r²SCAN+rVV10 gives CF3C(OH)=CHC(O)CF3 adsorbed on the bare MgO(100) surface (coverage 0.71 per nm², intact) (remark: at best metastable, as a reacted form is lower in r2SCAN+rVV10; a bond of the surface opens) a surface preparation energy (distortion to the adsorption geometry) of 1.21 eV, a molecular deformation energy on adsorption of 2.02 eV, an adsorbate-surface interaction energy relative to the deformed fragments of -4.64 eV and a change in nonlocal dispersion energy on adsorption of -0.54 eV. r²SCAN+rVV10 gives octafluorocyclobutane adsorbed on Ge(100)-(2×1), with one OH and one H on each dimer, and every OH on the same side of the row (coverage 0.78 per nm², intact) a surface preparation energy (distortion to the adsorption geometry) of 0.05 eV, a molecular deformation energy on adsorption of 0.03 eV, an adsorbate-surface interaction energy relative to the deformed fragments of -0.54 eV and a change in nonlocal dispersion energy on adsorption of -0.31 eV. r²SCAN+rVV10 gives Ta(NMe2)5 adsorbed on bare monoclinic HfO2(001) (coverage 0.95 per nm², intact) (remark: partly dissociated, with a bond stretched by over 18%; the clean slab may have lower forms; at best metastable, as a reacted form is lower in r2SCAN+rVV10) a surface preparation energy (distortion to the adsorption geometry) of 0.88 eV, a molecular deformation energy on adsorption of 2.61 eV, an adsorbate-surface interaction energy relative to the deformed fragments of -6.08 eV and a change in nonlocal dispersion energy on adsorption of -1.19 eV. r²SCAN+rVV10 predicts that CO on α-quartz SiO2(0001) with a surface F density of 9.7 nm⁻² (coverage 0.70 per nm², intact) has a surface preparation energy (distortion to the adsorption geometry) of 0.01 eV, a molecular deformation energy on adsorption of 0.00 eV, an adsorbate-surface interaction energy relative to the deformed fragments of -0.16 eV, a change in nonlocal dispersion energy on adsorption of -0.08 eV, a change in zero-point energy upon adsorption of 0.02 eV and a highest-frequency harmonic mode of the adsorbate of 2203 cm-1. r²SCAN+rVV10 predicts that WF6 on unpassivated TiC(100) (coverage 0.82 per nm², intact) (remark: at best metastable, as a reacted form is lower in r2SCAN+rVV10) has a surface preparation energy (distortion to the adsorption geometry) of 0.65 eV, a molecular deformation energy on adsorption of 4.05 eV, an adsorbate-surface interaction energy relative to the deformed fragments of -7.03 eV and a change in nonlocal dispersion energy on adsorption of -0.52 eV. r²SCAN+rVV10 predicts that pyridine adsorbed on bare tetragonal SrTiO3(001), TiO2-ended (coverage 0.83 per nm², intact) (remark: the real surface's reconstruction is left out) has a surface preparation energy (distortion to the adsorption geometry) of 0.14 eV, a molecular deformation energy on adsorption of 0.03 eV, an adsorbate-surface interaction energy relative to the deformed fragments of -1.57 eV and a change in nonlocal dispersion energy on adsorption of -0.27 eV. r²SCAN+rVV10 gives ClF3/monolayer WSe2, freestanding (coverage 0.66 per nm², intact) a surface preparation energy (distortion to the adsorption geometry) of 0.01 eV, a molecular deformation energy on adsorption of 0.07 eV, an adsorbate-surface interaction energy relative to the deformed fragments of -0.52 eV, a change in nonlocal dispersion energy on adsorption of -0.20 eV, a change in zero-point energy upon adsorption of 0.00 eV and a highest-frequency harmonic mode of the adsorbate of 625 cm-1. r²SCAN+rVV10 predicts that pyridine adsorbed on Cu(100), with half a layer of Cl in fourfold hollows (c(2×2)) (coverage 0.99 per nm², intact) has a surface preparation energy (distortion to the adsorption geometry) of 0.01 eV, a molecular deformation energy on adsorption of 0.00 eV, an adsorbate-surface interaction energy relative to the deformed fragments of -0.36 eV and a change in nonlocal dispersion energy on adsorption of -0.27 eV.